{"compound": "180° domain wall on (010) in polar orthorhombic (Pca21) ZrO2", "system": "with the tetragonal pattern kept and the polar layers in register, strained across the polar axis by 0% along a and +3% along b", "method": "HSE06 on r2SCAN+rVV10 geometries", "remark": "not checked against measurements", "calculated bandgap (of a single domain, on the supercell's k-mesh) [eV]": 5.44, "calculated bandgap (with the walls, on the supercell's k-mesh) [eV]": 5.40, "valence band edge relative to the single-domain value [eV]": 0.04, "conduction-band edge shift relative to a single domain [eV]": 0.01}
{"compound": "layered hexagonal GaN doped with 33.3 cat% Y, held flat", "system": "clamped to the wurtzite phase's (0001) plane at 0% biaxial strain, one quasi-random Ga32Y16N48 cell", "method": "HSE06 on r2SCAN+rVV10 geometries", "remark": "this method missed its lab check", "calculated bandgap (counting any defect levels) [eV]": 2.67}
{"compound": "P4mm polymorph of PbTiO3 in the bulk", "system": "at -2% biaxial strain in its (001) plane", "method": "HSE06 on r2SCAN+rVV10 geometries", "remark": "not checked against measurements", "calculated bandgap [eV]": 3.00}
{"compound": "wurtzite AlN with Mg on 25% of the cation sites and Mo on 8.33% of the cation sites", "system": "stress-free, one quasi-random Al32Mg12Mo4N48 cell", "method": "hybrid DFT (HSE06)", "remark": "this method missed its lab check", "calculated bandgap (counting any defect levels) [eV]": 1.20}
{"compound": "5-layer stack of WS2 in AbA BcB AbA BaB CbC stacking", "system": "sites lettered from the bottom, anions in capitals", "method": "r2SCAN+rVV10", "remark": "not checked against measurements", "calculated bandgap [eV]": 1.24}
{"compound": "Cd-substituted wurtzite ZnO (25% cation-site substitution)", "system": "stress-free, one quasi-random Zn36Cd12O48 cell, lowest unconstrained path found for polarization reversal in 48 formula units", "method": "HSE06 on r2SCAN+rVV10 geometries", "calculated bandgap (at the transition state) [eV]": 2.04}
{"compound": "(10-10) 180° domain wall in wurtzite GaN", "system": "the zigzag inversion boundary IDB*, at -4% biaxial strain across the polar axis", "method": "r2SCAN+rVV10", "remark": "not checked against measurements; small changes of the gap are unreliable", "calculated bandgap (of a single domain, on the supercell's k-mesh) [eV]": 2.43, "calculated bandgap (with the walls, on the supercell's k-mesh) [eV]": 2.53, "valence band edge relative to the single-domain value [eV]": -0.02, "conduction-band edge shift relative to a single domain [eV]": 0.08}
{"compound": "an NbOI2-type monolayer of NbOCl2", "system": "at -2% strain along the halogen-bridged axis with the other axis held, relaxed from a polar start", "method": "DFT-PBEsol", "remark": "not checked against measurements", "calculated bandgap [eV]": 0.72}
{"compound": "a bilayer of MoSSe (Se-Mo-S from the bottom) on WSe2 in AbA CaC stacking", "system": "sites lettered from the bottom, anions in capitals, strained to a common lattice", "method": "HSE06 on r2SCAN+rVV10 geometries", "remark": "not checked against measurements", "calculated bandgap [eV]": 1.61}
{"compound": "cubic rocksalt (B1) Al0.67Sc0.33N doped with germanium on 18.8% of the cation sites, charge-balanced by vacancies on 6.25% of the cation sites", "system": "stress-free, one quasi-random Al20Sc16Ge9N48 cell", "method": "HSE06 on r2SCAN+rVV10 geometries", "remark": "this method missed its lab check", "calculated bandgap (counting any defect levels) [eV]": 2.26}
{"compound": "perovskite BaTiO3 with 2 Sn for Ti in 8 formula units", "system": "one quasi-random cell, stress-free, space group Cm", "method": "DFT-PBEsol", "remark": "not checked against measurements", "calculated bandgap [eV]": 2.54}
{"compound": "anatase-type TiO2 containing 2 interstitial H and 1 Ti-site Pb for every 8 formula units", "system": "lowest arrangement found, stress-free, space group P2", "method": "DD-PBE0 on r2SCAN+rVV10 geometries", "remark": "not checked against measurements", "calculated bandgap [eV]": 3.09}
{"compound": "halite-type GaN with erbium replacing 33.3% of the host cations", "system": "stress-free, one quasi-random Ga32Er16N48 cell", "method": "DFT (LDA)", "remark": "the same calculation in HSE06 missed its lab check; 4f levels left out", "calculated bandgap (counting any defect levels) [eV]": 1.61}
{"compound": "Ga-doped polar orthorhombic Hf0.5Zr0.5O2 (Pca2₁) with Ga on 6.25% of cation sites and charge-compensating vacancies on 1.56% of O sites", "system": "(001) film at -2% biaxial strain, one quasi-random Hf15Zr15Ga2O63 cell", "method": "DFT (r2SCAN)", "remark": "not checked against measurements", "calculated bandgap (counting any defect levels) [eV]": 4.15}
{"compound": "wurtzite AlN with 4.17% Sr and 4.17% Si on the cation sublattice", "system": "stress-free, one quasi-random Al44Sr2Si2N48 cell", "method": "hybrid DFT (HSE06)", "remark": "this method missed its lab check", "calculated bandgap (counting any defect levels) [eV]": 4.68}
{"compound": "t-phase HfO2 (P42/nmc) doped with 6.25% Y (cation-site basis) and 3.12% F (anion-site basis)", "system": "stress-free, one quasi-random Hf30Y2O62F2 cell", "method": "HSE06 on r2SCAN+rVV10 geometries", "remark": "not checked against measurements; the tetragonal cell is distorted, and is tetragonal only on average", "calculated bandgap (counting any defect levels) [eV]": 6.21}
{"compound": "2L MoSSe (SeMoS–SMoSe, AbA BcB stacking)", "system": "sites lettered from the bottom, anions in capitals", "method": "r2SCAN+rVV10", "remark": "not checked against measurements", "calculated bandgap [eV]": 1.01}
{"compound": "monoclinic ZrO2, space group P21/c, anion-doped with nitrogen (3.12% of anion sites) and containing 1.56% compensating oxygen vacancies", "system": "clamped to the polar phase's (111) plane at -2% biaxial strain, in its own lowest orientation, Zr32O61N2 cell", "method": "HSE06 on r2SCAN+rVV10 geometries", "remark": "not checked against measurements; the monoclinic phase is strongly distorted", "calculated bandgap (counting any defect levels) [eV]": 4.64}
{"compound": "180-degree domain wall on (11-20) in R3c-phase LiTaO3", "system": "the Y wall, at +1% biaxial strain across the polar axis", "method": "HSE06 on r2SCAN+rVV10 geometries", "remark": "not checked against measurements", "calculated bandgap (of a single domain, on the supercell's k-mesh) [eV]": 5.41, "calculated bandgap (with the walls, on the supercell's k-mesh) [eV]": 5.08, "valence band edge relative to the single-domain value [eV]": 0.06, "conduction-band edge shift relative to a single domain [eV]": -0.28}
{"compound": "polar orthorhombic (Pca21) HfO2 with Ba on 3.12% of the cation sites and compensating vacancies on 1.56% of the O sites", "system": "(001) film at -3% biaxial strain, one quasi-random Hf31BaO63 cell, uniform polarization reversal with oxygen crossing the cation planes, through Pbcm", "method": "HSE06 on r2SCAN+rVV10 geometries", "calculated bandgap (at the transition state) [eV]": 5.21}
{"compound": "non-polar orthorhombic HfO2 (space group Pbcn) doped with 18.8 cat.% Al and charge-balanced by oxygen vacancies on 4.69% of oxygen sites", "system": "stress-free, one quasi-random Hf26Al6O61 cell", "method": "HSE06 on r2SCAN+rVV10 geometries", "remark": "not checked against measurements", "calculated bandgap (counting any defect levels) [eV]": 5.56}
{"compound": "Sc-substituted wurtzite GaN (41.7% cation-site substitution)", "system": "stress-free, one quasi-random Ga28Sc20N48 cell, lowest unconstrained path found for polarization reversal in 48 formula units", "method": "HSE06 on r2SCAN+rVV10 geometries", "calculated bandgap (at the transition state) [eV]": 3.33}
{"compound": "trilayer with MoS2 outer layers and a WS2 middle layer, arranged AbA CaC AcA starting from the lowest layer", "system": "sites lettered from the bottom, anions in capitals, strained to a common lattice", "method": "rev-vdW-DF2", "remark": "not checked against measurements", "calculated bandgap [eV]": 1.08}
{"compound": "wurtzite GaN with 4.17% Ca and 2.08% Ta on the cation sublattice", "system": "stress-free, one quasi-random Ga45Ca2TaN48 cell", "method": "hybrid DFT (HSE06)", "remark": "this method missed its lab check", "calculated bandgap (counting any defect levels) [eV]": 3.06}
{"compound": "t-phase HfO2 (space group P42/nmc) with 12.5 cation% Gd and 12.5 cation% Ta", "system": "stress-free, one quasi-random Hf24Gd4Ta4O64 cell", "method": "hybrid DFT (HSE06)", "remark": "not checked against measurements; the tetragonal cell is distorted, and is tetragonal only on average; 4f levels left out", "calculated bandgap (counting any defect levels) [eV]": 5.33}
{"compound": "monoclinic (P21/c) ZrO2 with Ti on 6.25% of the cation sites", "system": "clamped to the polar phase's (111) plane at -2% biaxial strain, in its own lowest orientation, one quasi-random Zr30Ti2O64 cell", "method": "HSE06 on r2SCAN+rVV10 geometries", "remark": "not checked against measurements; the monoclinic phase is strongly distorted", "calculated bandgap (counting any defect levels) [eV]": 5.05}
{"compound": "SrCeO3", "space_group": "Pnma", "method": "DFT-PBEsol", "remark": "this method missed its lab check", "calculated bandgap [eV]": 2.30}
{"compound": "HfO2:Mg (3.12 cat%) in the monoclinic P21/c phase with compensating V_O on 1.56% of sites", "system": "clamped to the polar phase's (111) plane at -2% biaxial strain, in its own lowest orientation, one quasi-random Hf31MgO63 cell", "method": "DFT (r2SCAN)", "remark": "not checked against measurements; the monoclinic phase is strongly distorted", "calculated bandgap (counting any defect levels) [eV]": 4.55}
{"compound": "monoclinic (P21/c) ZrO2 with Ce on 6.25% of the cation sites", "system": "clamped to the polar phase's (001) plane at +1% biaxial strain, in its own lowest orientation, one quasi-random Zr30Ce2O64 cell", "method": "HSE06 on r2SCAN+rVV10 geometries", "remark": "not checked against measurements", "calculated bandgap (counting any defect levels) [eV]": 4.10}
{"compound": "t-phase ZrO2 (space group P42/nmc) with 3.12 cation% Ca and 6.25 cation% Ta", "system": "stress-free, one quasi-random Zr29Ta2CaO64 cell", "method": "hybrid DFT (HSE06)", "remark": "not checked against measurements", "calculated bandgap (counting any defect levels) [eV]": 5.48}
{"compound": "rutile-type TiO2 with 1 Al and 1 P substituted on the Ti sublattice per 16-formula-unit cell", "system": "lowest arrangement found, stress-free, space group P1", "method": "r2SCAN+rVV10", "remark": "not checked against measurements; the rutile cell can't hold a distortion that may lower it", "calculated bandgap [eV]": 2.34}
{"compound": "HfO2:Er (6.25 cat%) in the monoclinic P21/c phase with compensating V_O on 1.56% of sites", "system": "clamped to the polar phase's (001) plane at +2% biaxial strain, in its own lowest orientation, one quasi-random Hf30Er2O63 cell", "method": "HSE06 on r2SCAN+rVV10 geometries", "remark": "not checked against measurements; 4f levels left out", "calculated bandgap (counting any defect levels) [eV]": 5.32}